Relaxed structures from a DFT study of an ordered monolayer of the phosphonic acid C7H9O3P (R-PO(OH)2 → RPO3H* + ½ H2, R = benzyl) on bare Rh(111)

They can include metastable forms, forms that only their symmetry keeps from distorting, and reference structures, such as a clean host or a free molecule. Many lattices were held, and may come from another functional. Learned potentials proposed many of the starting structures, and made any amorphous part.

A slab (14 C, 16 H, 6 O, 2 P and 28 Rh atoms), relaxed in rev-vdW-DF2 with the first 14 atoms held:
66
Lattice="-6.6964 -6.9591 0 4.0178 -2.3197 0 0 0 36" pbc="T T F"
Rh -2.678 -7.732 1
Rh -4.018 -5.413 1
Rh -1.339 -5.413 1
Rh -2.679 -3.093 1
Rh 0 -3.093 1
Rh 2.679 -3.093 1
Rh 1.339 -0.773 1
Rh -5.357 -6.186 3.187
Rh -2.678 -6.186 3.187
Rh 0 -6.186 3.187
Rh -1.339 -3.866 3.187
Rh 1.339 -3.866 3.187
Rh 0 -1.546 3.187
Rh 2.679 -1.546 3.187
Rh -1.341 -2.325 5.331
Rh 1.339 -2.316 5.327
Rh -1.346 -6.959 5.394
Rh -6.684 -6.949 5.376
Rh -4.019 -6.95 5.397
Rh -0.002 -4.655 5.368
Rh -2.682 -4.641 5.369
Rh -1.331 -5.397 7.549
Rh 0.006 -3.084 7.474
Rh 2.676 -3.114 7.472
Rh -2.663 -3.047 7.546
Rh -2.689 -7.753 7.592
Rh -4.026 -5.419 7.554
Rh 1.325 -0.812 7.562
O -2.814 -7.72 9.728
O -1.434 -5.327 9.727
O -2.477 -2.972 9.665
O 1.345 -1.308 9.657
H -0.691 -6.689 9.923
O -3.961 -5.068 9.853
P -2.529 -4.384 10.234
H -0.084 -0.929 10.295
P -4.003 -8.391 10.415
O 3.048 -2.95 10.703
H -0.001 -3.571 11.23
H -4.595 -6.577 11.71
C -4.428 -7.629 12.002
C -2.597 -4.35 12.033
H -1.707 -7.213 12.161
H -2.993 -5.336 12.326
C -0.123 -3.703 12.311
H -3.389 -3.615 12.267
H 1.269 -1.062 12.255
H 1.967 -3.364 12.7
C -1.361 -4.071 12.852
C -2.156 -7.441 13.132
C 0.993 -3.572 13.145
C -3.528 -7.719 13.202
H -4.333 -4.871 14.216
C -1.46 -4.253 14.24
C -1.377 -7.421 14.288
C -4.092 -7.97 14.46
C 0.883 -3.772 14.521
H 1.531 -1.192 14.533
H -2.417 -4.545 14.678
C -0.355 -4.098 15.073
H 1.77 -3.69 15.154
C -1.947 -7.682 15.534
C -3.31 -7.96 15.617
H -0.458 -4.262 16.149
H -1.326 -7.67 16.433
H -3.777 -8.156 16.586

A slab (14 C, 16 H, 6 O, 2 P and 28 Rh atoms), relaxed in rev-vdW-DF2 with the first 14 atoms held:
66
Lattice="-6.6964 -6.9591 0 4.0178 -2.3197 0 0 0 36" pbc="T T F"
Rh -2.678 -7.732 1
Rh -4.018 -5.413 1
Rh -1.339 -5.413 1
Rh -2.679 -3.093 1
Rh 0 -3.093 1
Rh 2.679 -3.093 1
Rh 1.339 -0.773 1
Rh -5.357 -6.186 3.187
Rh -2.678 -6.186 3.187
Rh 0 -6.186 3.187
Rh -1.339 -3.866 3.187
Rh 1.339 -3.866 3.187
Rh 0 -1.546 3.187
Rh 2.679 -1.546 3.187
Rh 1.339 -2.325 5.336
Rh 0.001 -0.001 5.337
Rh -4.015 -6.951 5.357
Rh -1.339 -6.969 5.395
Rh -2.681 -4.636 5.38
Rh -0.003 -4.642 5.37
Rh -1.337 -2.333 5.382
Rh -2.68 -7.742 7.541
Rh -1.333 -5.408 7.499
Rh 2.691 -3.081 7.478
Rh 1.33 -0.776 7.486
Rh -4.008 -5.396 7.598
Rh -2.666 -3.091 7.587
Rh 0.019 -3.064 7.563
O -3.037 -7.967 9.622
O 0.461 -2.89 9.622
O -3.73 -5.48 9.715
O -2.662 -2.992 9.702
H -6.05 -6.588 10.141
O -5.356 -7.306 10.418
P -3.846 -6.86 10.359
P 0.593 -4.182 10.432
H -1.599 -4.102 10.422
O -0.87 -4.651 10.867
H 2.52 -3.463 11.482
H -2.075 -6.735 11.847
H -4.005 -4.353 11.884
C 1.625 -3.956 11.913
C -3.145 -6.945 12.019
H 0.612 -1.412 12.12
H -2.063 -2.652 12.191
H -3.207 -8.012 12.303
C -4.042 -4.749 12.902
C -3.664 -6.076 13.13
C 1.153 -3.227 13.144
C 0.677 -1.912 13.087
H -0.824 -5.255 13.743
C -0.48 -6.27 13.951
H -0.021 -0.203 14.192
C 0.335 -1.232 14.255
C -3.709 -6.57 14.439
C 1.291 -3.835 14.399
H -2.321 -2.527 14.463
H -3.418 -7.604 14.636
C -0.503 -6.766 15.256
C -4.117 -5.759 15.498
C 0.456 -1.852 15.499
C 0.937 -3.159 15.568
H -0.849 -6.13 16.075
H 0.179 -1.313 16.41
H -4.137 -6.164 16.513
H 1.053 -3.656 16.535

A slab (14 C, 16 H, 6 O, 2 P and 28 Rh atoms), relaxed in rev-vdW-DF2 with the first 14 atoms held:
66
Lattice="-6.6964 -6.9591 0 4.0178 -2.3197 0 0 0 36" pbc="T T F"
Rh -2.678 -7.732 1
Rh -4.018 -5.413 1
Rh -1.339 -5.413 1
Rh -2.679 -3.093 1
Rh 0 -3.093 1
Rh 2.679 -3.093 1
Rh 1.339 -0.773 1
Rh -5.357 -6.186 3.187
Rh -2.678 -6.186 3.187
Rh 0 -6.186 3.187
Rh -1.339 -3.866 3.187
Rh 1.339 -3.866 3.187
Rh 0 -1.546 3.187
Rh 2.679 -1.546 3.187
Rh -6.689 -6.959 5.378
Rh -4.018 -6.962 5.365
Rh -1.341 -6.96 5.351
Rh -2.683 -4.634 5.364
Rh 0.001 -4.636 5.355
Rh -1.341 -2.323 5.371
Rh 1.339 -2.315 5.368
Rh -2.672 -7.738 7.533
Rh -4.002 -5.392 7.522
Rh -1.338 -5.41 7.483
Rh 0.003 -3.079 7.537
Rh 2.683 -3.092 7.489
Rh -2.675 -3.096 7.583
Rh 1.329 -0.789 7.596
O 0.11 -3.072 9.594
O -2.65 -7.54 9.687
O -5.215 -7.798 9.804
O -4.14 -5.478 9.755
O -2.768 -3.059 9.811
H -1.1 -7.502 9.871
P -3.987 -7.03 10.24
H -1.937 -4.39 10.176
O -1.224 -5.098 10.36
P 0.218 -4.386 10.354
H 3.834 -2.401 11.674
H 1.483 -3.223 11.936
C -3.795 -6.741 12.012
H -2.865 -6.144 12.02
C 0.566 -3.834 12.044
H -2.537 -4.116 12.133
H -0.253 -3.115 12.217
H -4.602 -6.047 12.304
C 3.551 -2.15 12.705
C -3.671 -7.85 13.017
C -2.818 -3.739 13.115
C 0.693 -4.761 13.227
H 0.166 -1.727 13.471
C -0.286 -0.772 13.719
H -2.235 -5.55 14.134
C -2.654 -4.548 14.241
C -4.022 -7.573 14.347
C 0.358 -4.296 14.508
H -4.45 -6.598 14.592
H -0.052 -3.294 14.633
C 3.383 -2.811 15.039
C -3.846 -8.522 15.354
C -3.002 -4.078 15.507
C 0.516 -5.102 15.635
H -0.487 -1.244 15.818
H -4.136 -8.284 16.38
H -2.871 -4.715 16.385
H 0.235 -4.713 16.618

A slab (14 C, 16 H, 6 O, 2 P and 28 Rh atoms), relaxed in rev-vdW-DF2 with the first 14 atoms held:
66
Lattice="-6.6964 -6.9591 0 4.0178 -2.3197 0 0 0 36" pbc="T T F"
Rh -2.678 -7.732 1
Rh -4.018 -5.413 1
Rh -1.339 -5.413 1
Rh -2.679 -3.093 1
Rh 0 -3.093 1
Rh 2.679 -3.093 1
Rh 1.339 -0.773 1
Rh -5.357 -6.186 3.187
Rh -2.678 -6.186 3.187
Rh 0 -6.186 3.187
Rh -1.339 -3.866 3.187
Rh 1.339 -3.866 3.187
Rh 0 -1.546 3.187
Rh 2.679 -1.546 3.187
Rh -4.012 -6.955 5.348
Rh -0.002 -0.004 5.337
Rh -1.325 -6.957 5.375
Rh -2.676 -4.634 5.391
Rh -0.007 -4.637 5.384
Rh -1.34 -2.32 5.368
Rh 1.337 -2.326 5.351
Rh -2.678 -7.753 7.495
Rh -5.362 -7.728 7.461
Rh -2.678 -3.091 7.532
Rh -0.013 -3.063 7.548
Rh 2.681 -3.075 7.541
Rh -4.022 -5.433 7.585
Rh -1.346 -5.419 7.571
O -2.634 -7.847 9.668
O -0.001 -2.929 9.686
O -3.933 -5.636 9.819
O -1.372 -5.638 9.813
O 1.204 -5.179 9.765
O 2.58 -2.976 9.789
H -3.34 -8.546 9.905
H 0.245 -5.523 9.879
P 1.251 -3.605 10.215
P -2.661 -6.329 10.266
H 0.315 -1.216 11.688
C -2.649 -6.786 12.024
C 1.158 -3.842 11.998
H -3.485 -7.515 12.087
H -1.722 -7.378 12.117
H 0.177 -4.345 12.11
H -3.603 -4.19 12.068
H -2.093 -2.279 12.231
C 0.726 -1.432 12.682
C 1.235 -2.702 12.972
C -3.31 -4.546 13.059
C -2.777 -5.829 13.183
H -2.418 -8.773 13.46
C 0.71 -0.456 13.679
H 0.092 -5.067 14.088
C -3.482 -3.737 14.187
C 1.747 -2.954 14.254
C -2.418 -6.276 14.466
H 2.175 -3.934 14.476
H -1.979 -7.264 14.591
C 1.204 -0.713 14.956
C 1.733 -1.971 15.242
C -3.117 -4.19 15.453
C -2.582 -5.47 15.589
H -5.515 -6.895 15.724
H 2.146 -2.189 16.231
H -3.261 -3.548 16.326
H -2.28 -5.845 16.571

A slab (14 C, 16 H, 6 O, 2 P and 32 Rh atoms), relaxed in rev-vdW-DF2 with the first 16 atoms held:
70
Lattice="-5.3571 -9.2788 0 4.0178 -2.3197 0 0 0 36" pbc="T T F"
Rh -1.339 -10.052 1
Rh -2.679 -7.732 1
Rh 0 -7.732 1
Rh -1.339 -5.413 1
Rh 1.339 -5.413 1
Rh 0 -3.093 1
Rh 2.679 -3.093 1
Rh 1.339 -0.773 1
Rh -4.018 -8.505 3.187
Rh -1.339 -8.505 3.187
Rh -2.679 -6.186 3.187
Rh 0 -6.186 3.187
Rh -1.339 -3.866 3.187
Rh 1.339 -3.866 3.187
Rh 0 -1.546 3.187
Rh 2.679 -1.546 3.187
Rh -5.353 -9.278 5.35
Rh 1.342 -2.323 5.349
Rh -2.662 -9.276 5.384
Rh -4.014 -6.964 5.365
Rh -1.337 -6.962 5.355
Rh -2.673 -4.638 5.356
Rh 0.007 -4.638 5.366
Rh -1.332 -2.334 5.383
Rh -2.66 -7.734 7.544
Rh 0.012 -7.727 7.501
Rh -1.337 -5.424 7.503
Rh 1.351 -5.428 7.546
Rh 2.691 -3.089 7.493
Rh 1.343 -0.784 7.493
Rh -1.352 -10.078 7.576
Rh 0.017 -3.068 7.573
O -1.231 -10.333 9.702
O -2.684 -7.605 9.657
O 1.241 -5.457 9.661
O 0.309 -3.033 9.697
H -1.207 -7.791 10.19
H -1.878 -4.326 10.191
P -4.042 -7.32 10.335
P 0.314 -4.423 10.334
O -0.239 -8.061 10.382
O -1.16 -5.03 10.377
H -3.858 -9.007 11.961
C -3.79 -7.908 12.032
C 0.947 -4.333 12.031
H 1.865 -3.726 11.957
H -2.739 -7.668 12.27
H 1.264 -5.362 12.278
C -0.673 -9.682 13.103
C 0.026 -3.818 13.101
H 3.338 -2.084 13.099
H 0.82 -1.816 13.097
H 0.467 -7.868 13.328
H -0.983 -5.708 13.331
C -1.768 -10.411 13.577
C 0.117 -2.505 13.574
C -0.375 -8.453 13.706
C -0.894 -4.685 13.707
C -2.517 -9.95 14.663
C -0.654 -2.082 14.66
C -1.122 -7.989 14.79
C -1.666 -4.265 14.791
H 2.004 -1.265 15.038
H -0.551 -1.062 15.036
C -2.192 -8.742 15.279
H -0.86 -7.041 15.265
H -2.358 -4.962 15.268
C -1.543 -2.962 15.277
H -2.776 -8.384 16.131
H 1.876 -4.951 16.129

A slab (14 C, 16 H, 6 O, 2 P and 32 Rh atoms), relaxed in rev-vdW-DF2 with the first 16 atoms held:
70
Lattice="-5.3571 -9.2788 0 4.0178 -2.3197 0 0 0 36" pbc="T T F"
Rh -1.339 -10.052 1
Rh -2.679 -7.732 1
Rh 0 -7.732 1
Rh -1.339 -5.413 1
Rh 1.339 -5.413 1
Rh 0 -3.093 1
Rh 2.679 -3.093 1
Rh 1.339 -0.773 1
Rh -4.018 -8.505 3.187
Rh -1.339 -8.505 3.187
Rh -2.679 -6.186 3.187
Rh 0 -6.186 3.187
Rh -1.339 -3.866 3.187
Rh 1.339 -3.866 3.187
Rh 0 -1.546 3.187
Rh 2.679 -1.546 3.187
Rh -5.352 -9.28 5.331
Rh -2.671 -9.278 5.338
Rh 1.34 -2.33 5.348
Rh -3.998 -6.954 5.382
Rh -1.335 -6.959 5.372
Rh -2.678 -4.638 5.384
Rh 0.01 -4.636 5.395
Rh -1.34 -2.331 5.364
Rh -1.347 -10.089 7.487
Rh -1.334 -5.422 7.502
Rh 2.694 -3.067 7.493
Rh 1.339 -0.783 7.488
Rh -2.698 -7.776 7.553
Rh 0.01 -7.752 7.567
Rh 1.338 -5.418 7.585
Rh 0.021 -3.08 7.561
O -2.606 -8.314 9.61
O -0.063 -7.835 9.678
O 1.482 -5.536 9.687
O 0.016 -2.741 9.676
H -2.649 -5.86 10.328
H 1.452 -3.047 10.256
P -1.43 -7.698 10.384
P -1.352 -2.55 10.382
O 2.397 -3.307 10.551
O -1.749 -6.172 10.696
H -3.443 -10.002 11.52
H -0.822 -9.552 11.689
H -0.876 -4.33 11.809
C -1.189 -8.545 11.962
C -1.057 -3.261 12.015
H -0.08 -2.841 12.31
C -3.481 -9.458 12.469
H -0.364 -8.021 12.473
C -2.406 -8.639 12.839
H -0.077 -0.904 12.99
C 1.985 -5.419 13.151
H 1.965 -3.251 13.174
C -4.595 -9.565 13.299
H -2.216 -5.229 13.418
C 1.635 -4.164 13.675
C 1.523 -6.566 13.809
C -2.474 -7.938 14.049
H -1.634 -7.305 14.347
C -4.657 -8.872 14.511
C 0.866 -4.062 14.835
C -3.588 -8.057 14.884
C 0.763 -6.467 14.977
H -1.522 -11.281 15.15
H 0.6 -3.073 15.221
H 0.438 -7.377 15.486
C 0.435 -5.214 15.498
H -3.618 -7.514 15.832
H -0.16 -5.132 16.41

A slab (14 C, 16 H, 6 O, 2 P and 32 Rh atoms), relaxed in rev-vdW-DF2 with the first 16 atoms held:
70
Lattice="-8.0357 4.6394 0 -2.6785 -4.6394 0 0 0 36" pbc="T T F"
Rh -2.679 -3.093 1
Rh -6.696 -0.773 1
Rh -4.018 -0.773 1
Rh -1.339 -0.773 1
Rh -8.036 1.546 1
Rh -5.357 1.546 1
Rh -2.679 1.546 1
Rh -6.696 3.866 1
Rh -5.357 -1.546 3.187
Rh -2.679 -1.547 3.187
Rh -9.375 0.773 3.187
Rh -6.696 0.773 3.187
Rh -4.018 0.773 3.187
Rh -1.339 0.773 3.187
Rh -8.036 3.093 3.187
Rh -5.357 3.093 3.187
Rh -2.676 -4.636 5.36
Rh -6.696 -2.319 5.365
Rh -4.004 -2.318 5.379
Rh -8.019 0.004 5.371
Rh -5.353 -0.006 5.375
Rh -2.679 -0.002 5.36
Rh -9.368 2.317 5.365
Rh -6.689 2.316 5.356
Rh -9.369 -0.775 7.474
Rh -1.337 -0.762 7.52
Rh -8.022 1.544 7.538
Rh -2.668 1.538 7.484
Rh -5.343 1.551 7.541
Rh -2.675 -3.109 7.566
Rh -6.713 -0.8 7.557
Rh -4.001 -0.78 7.552
O -6.646 -0.898 9.678
O -4.049 -0.665 9.68
O -2.498 -3.136 9.76
O -5.495 1.395 9.84
O -7.972 1.743 9.765
O -1.41 -0.822 9.893
H -6.475 1.688 9.921
H -0.672 -0.174 10.078
P -5.396 -0.189 10.198
P -9.314 2.25 10.294
H -5.569 -2.788 11.035
H -9.231 -0.384 11.028
C -5.16 -2.726 12.05
C -5.401 -0.202 12.008
C -8.981 -0.329 12.092
C -9.346 2.199 12.099
H -2.303 -0.201 12.21
H -6.015 2.196 12.23
H -6.426 0.076 12.315
H -4.727 0.608 12.331
H -2.352 -2.203 12.385
H -8.708 3.02 12.468
C -4.997 -1.487 12.675
C -2.13 0.743 12.719
C -8.934 0.904 12.752
C -5.972 3.138 12.77
C -4.466 -1.447 13.973
C -1.593 0.784 14.005
C -8.519 0.935 14.092
C -5.572 3.172 14.105
H -4.331 -0.479 14.465
H -1.308 -0.14 14.517
C -4.099 -2.62 14.635
H -8.459 1.897 14.61
H -5.3 2.248 14.622
C -8.175 -0.238 14.765
H -3.673 -2.568 15.64
H -7.845 -0.191 15.805

A slab (14 C, 16 H, 6 O, 2 P and 32 Rh atoms), relaxed in rev-vdW-DF2 with the first 16 atoms held:
70
Lattice="-6.6964 2.3197 0 -1.3393 -6.9591 0 0 0 36" pbc="T T F"
Rh -4.018 -5.413 1
Rh -1.339 -5.413 1
Rh -5.357 -3.093 1
Rh -2.679 -3.093 1
Rh -6.696 -0.773 1
Rh -4.018 -0.773 1
Rh -1.339 -0.773 1
Rh -5.357 1.546 1
Rh -2.679 -6.186 3.187
Rh -6.696 -3.866 3.187
Rh -4.018 -3.866 3.187
Rh -1.339 -3.866 3.187
Rh -5.357 -1.546 3.187
Rh -2.679 -1.546 3.187
Rh -6.696 0.773 3.187
Rh -4.018 0.773 3.187
Rh -2.675 -4.647 5.348
Rh -1.337 -2.324 5.326
Rh -2.683 -0.001 5.348
Rh -5.364 -4.637 5.369
Rh -6.703 -2.317 5.367
Rh -4.028 -2.318 5.353
Rh -5.367 -0.006 5.399
Rh -6.687 2.316 5.367
Rh -4.01 -5.407 7.495
Rh -1.358 -5.432 7.539
Rh -5.357 -3.088 7.533
Rh -2.69 -3.084 7.47
Rh -1.352 -0.789 7.47
Rh -6.732 -0.752 7.559
Rh -3.999 -0.798 7.565
Rh -5.362 1.539 7.567
O -1.392 -5.459 9.737
O -3.951 -5.446 9.685
O -7.105 -0.725 9.695
O -5.124 1.488 9.686
H -2.971 -5.592 9.939
O -3.833 -0.756 9.874
O -5.565 -2.742 9.956
H -4.877 -1.984 9.988
P -3.929 0.736 10.239
P -7.041 -2.142 10.259
H -2.346 -2.623 11.142
H -6.42 1.677 11.637
H -4.772 -4.851 12.042
C -3.749 1.047 12.013
C -2.605 -3.081 12.103
C -7.143 -2.105 12.065
H -4.36 -1.869 12.34
H -2.874 0.464 12.347
H -6.807 -3.092 12.426
H -6.39 -1.363 12.393
C -6.209 1.287 12.639
C -1.776 -4.057 12.672
C -3.745 -2.652 12.784
C -4.91 0.854 12.955
H -1.534 -0.784 13.339
C -0.528 -1.12 13.594
C -2.135 -4.615 13.909
C -4.088 -3.194 14.025
C -4.669 0.317 14.229
H -1.493 -5.379 14.357
H -3.662 -0.025 14.484
C -3.282 -4.19 14.581
H -4.981 -2.845 14.551
C -6.977 0.667 14.86
C -5.693 0.216 15.173
H -3.543 -4.634 15.545
H -1.089 -1.733 15.59
H -5.484 -0.212 16.156

A slab (7 C, 8 H, 3 O, 1 P and 20 Rh atoms), relaxed in rev-vdW-DF2 with the first 10 atoms held:
39
Lattice="-5.3571 -4.6394 0 4.0178 -2.3197 0 0 0 36" pbc="T T F"
Rh -1.339 -5.413 1
Rh -2.679 -3.093 1
Rh 0 -3.093 1
Rh 2.679 -3.093 1
Rh 1.339 -0.773 1
Rh -4.018 -3.866 3.187
Rh -1.339 -3.866 3.187
Rh 1.339 -3.866 3.187
Rh 0 -1.547 3.187
Rh 2.679 -1.547 3.187
Rh 4.009 -2.32 5.344
Rh -2.678 -4.631 5.351
Rh 0.004 -4.633 5.368
Rh -1.343 -2.328 5.389
Rh 1.335 -2.322 5.357
Rh -4.011 -5.403 7.495
Rh -1.351 -5.425 7.499
Rh 2.701 -3.072 7.542
Rh -2.69 -3.114 7.57
Rh 0.01 -3.079 7.562
O -2.916 -3.111 9.673
O 0.183 -3.011 9.721
O 2.624 -3.404 10.132
H -0.676 -1.82 10.093
P 1.164 -4.043 10.309
H -1.229 -5.346 10.631
H 1.859 -1.165 11.431
C -1.476 -5.121 11.673
C -2.764 -5.405 12.135
C 0.879 -4.189 12.084
H -2.425 -2.636 12.438
C -0.528 -4.536 12.522
H 1.203 -3.236 12.538
C -3.114 -5.149 13.461
H 1.228 -0.713 13.814
C -0.894 -4.271 13.853
C -2.169 -4.586 14.325
H -0.164 -3.812 14.527
H -2.434 -4.369 15.362

A slab (7 C, 8 H, 3 O, 1 P and 20 Rh atoms), relaxed in rev-vdW-DF2 with the first 10 atoms held:
39
Lattice="-5.3571 -4.6394 0 4.0178 -2.3197 0 0 0 36" pbc="T T F"
Rh -1.339 -5.413 1
Rh -2.679 -3.093 1
Rh 0 -3.093 1
Rh 2.679 -3.093 1
Rh 1.339 -0.773 1
Rh -4.018 -3.866 3.187
Rh -1.339 -3.866 3.187
Rh 1.339 -3.866 3.187
Rh 0 -1.547 3.187
Rh 2.679 -1.547 3.187
Rh -1.348 -2.321 5.344
Rh -1.335 -6.953 5.368
Rh -2.681 -4.648 5.39
Rh -0.003 -4.643 5.357
Rh 1.341 -2.312 5.351
Rh -2.657 -3.071 7.545
Rh 0.007 -3.084 7.495
Rh 2.667 -3.105 7.499
Rh -1.331 -5.399 7.56
Rh 1.328 -0.795 7.569
O -1.155 -5.329 9.721
O 1.095 -0.793 9.673
H -2.014 -4.147 10.088
O -2.733 -3.409 10.126
P -4.194 -4.043 10.306
H 2.782 -3.01 10.629
H 0.515 -3.47 11.436
C 2.54 -2.793 11.674
C -4.476 -4.186 12.082
C 1.254 -3.079 12.14
H -3.756 -4.947 12.437
H -0.138 -5.549 12.533
C 3.493 -2.218 12.524
C 0.91 -2.832 13.469
H -0.103 -3.037 13.825
C 3.135 -1.964 13.859
C 1.862 -2.28 14.333
H -1.486 -6.153 14.534
H 1.604 -2.073 15.375

A slab (7 C, 8 H, 3 O, 1 P and 20 Rh atoms), relaxed in rev-vdW-DF2 with the first 10 atoms held:
39
Lattice="-5.3571 -4.6394 0 4.0178 -2.3197 0 0 0 36" pbc="T T F"
Rh -1.339 -5.413 1
Rh -2.679 -3.093 1
Rh 0 -3.093 1
Rh 2.679 -3.093 1
Rh 1.339 -0.773 1
Rh -4.018 -3.866 3.187
Rh -1.339 -3.866 3.187
Rh 1.339 -3.866 3.187
Rh 0 -1.547 3.187
Rh 2.679 -1.547 3.187
Rh -1.347 -2.323 5.338
Rh -1.337 -6.956 5.371
Rh -2.686 -4.655 5.394
Rh -0.011 -4.645 5.357
Rh 1.34 -2.319 5.353
Rh -2.663 -3.069 7.509
Rh -0.001 -3.091 7.504
Rh 2.663 -3.106 7.504
Rh -1.332 -5.389 7.595
Rh 1.33 -0.784 7.565
O 0.932 -0.912 9.617
O -1.193 -5.392 9.742
H -2.264 -4.407 10.409
P -4.462 -4.245 10.425
O -2.984 -3.786 10.779
H -0.216 -2.584 11.444
H 2.988 -2.422 11.677
C -1.321 -6.875 11.973
C 0.346 -2.391 12.363
H -1.31 -5.937 12.554
H 0.709 -4.48 12.758
C 0.568 -1.067 12.773
C 0.849 -3.456 13.112
C 1.301 -0.834 13.944
H -3.88 -4.444 14.272
C 1.57 -3.215 14.286
C 1.793 -1.901 14.701
H 1.977 -4.049 14.862
H 2.362 -1.703 15.613
